Compound, Symmetry, Case, Theory, Result
Zr19Te36, P-3m1, -, r2SCAN, modulus of rigidity (G) 23 GPa; Young modulus 57 GPa
As6Ca6Cu5Ir(10-12) surface, "P-62m, #189", -, r2SCAN, work function Φ 3.50 eV
Sr2NbO4, I4/mmm, (001) surface, r²SCAN+rVV10, work function Φ 2.36 eV
Au2Ge9In22S44, "P-1, #2", -, r²SCANh, computed E_g 0.08 eV
GaIn2Na, "Pnma, #62", -, r²SCAN+rVV10, net magnetic moment μ 0.00 μB per atom
Cl6RuZn2, "C2/m, #12", -, HSE06, computed E_g^dir 3.65 eV
As4NbZr3, "Pm-3m, #221", -, r2SCAN, "largest local moment 1.14 Bohr magnetons; J_s 0.00 T; abs(P(E_F)) 0.00 %; lowest energy among non-FM spin configurations, referenced to FM -88 meV per magnetic atom"
Ir3O14Pb4W, "R-3m, #166", -, r2SCAN, mean atomic volume 12.8 Å^3/atom
AgHfSe4Y, "P4_122, #91", -, HSE06, mean atomic volume 26.9 Å^3/atom
AuNNi3(11-20) surface, "P6_3/mmc, #194", NSP calculation, r2SCAN, surface energy γ 1.46 J/m2
Ge5N21Ti24, "R3m, #160", -, r2SCAN, E_f -1.69 eV/atom
Al2Cd15Mg2O32Si6, "P-1, #2", -, r2SCAN, computed E_g 2.08 eV